crystal; system; method; remark; longitudinal sound speed along c at open circuit [km/s]
La-doped wurtzite GaN with La on 8.33% of cation sites; unstressed, disorder represented by a single Ga44La4N48 quasirandom cell; r2SCAN+rVV10; not checked against measurements; 7.46
La-doped wurtzite Al0.75Sc0.25N with La on 8.33% of cation sites; (0001) film, equibiaxial strain +1%, one SQS realization, cell contents Al32Sc12La4N48; DFT-LDA; not checked against measurements; 8.16
B-doped wurtzite Ga0.75Sc0.25N with B on 4.17% of cation sites; unstressed, disorder represented by a single Ga34Sc12B2N48 quasirandom cell; GGA-PBEsol; not checked against measurements; 7.19
Mg and Nb co-doped wurtzite GaN (8.33% and 4.17% of cation sites, respectively); unstressed, disorder represented by a single Ga42Mg4Nb2N48 quasirandom cell; DFT-LDA; not checked against measurements; 7.83
Y-doped wurtzite GaN with Y on 8.33% of cation sites; (0001) film, equibiaxial strain -2%, one SQS realization, cell contents Ga44Y4N48; DFT-LDA; not checked against measurements; 7.76
Zn and Ti co-doped wurtzite AlN (8.33% and 8.33% of cation sites, respectively); (0001) film, equibiaxial strain +1%, one SQS realization, cell contents Al40Zn4Ti4N48; GGA-PBEsol; not checked against measurements; 9.45
Ga and Gd co-doped wurtzite AlN (16.7% and 16.7% of cation sites, respectively); unstressed, disorder represented by a single Al32Ga8Gd8N48 quasirandom cell; DFT-LDA; -; 7.93
In-doped wurtzite AlN with In on 41.7% of cation sites; unstressed, disorder represented by a single Al28In20N48 quasirandom cell; GGA-PBEsol; -; 7.82
Li and Hf co-doped wurtzite AlN (8.33% and 16.7% of cation sites, respectively); unstressed, disorder represented by a single Al36Hf8Li4N48 quasirandom cell; HSE06 hybrid DFT; -; 7.68
Zn and Zr co-doped wurtzite AlN (8.33% and 8.33% of cation sites, respectively); (0001) film, equibiaxial strain -2%, one SQS realization, cell contents Al40Zn4Zr4N48; DFT-LDA; not checked against measurements; 9.89
Gd-doped wurtzite AlN with Gd on 8.33% of cation sites; (0001) film, equibiaxial strain -2%, one SQS realization, cell contents Al44Gd4N48; r2SCAN meta-GGA; not checked against measurements; 9.89
wurtzite GaN with Ca on 8.33% of the cation sites and Zr on 8.33% of the cation sites; stress-free, one quasi-random Ga40Ca4Zr4N48 cell; GGA-PBEsol; not checked against measurements; 7.14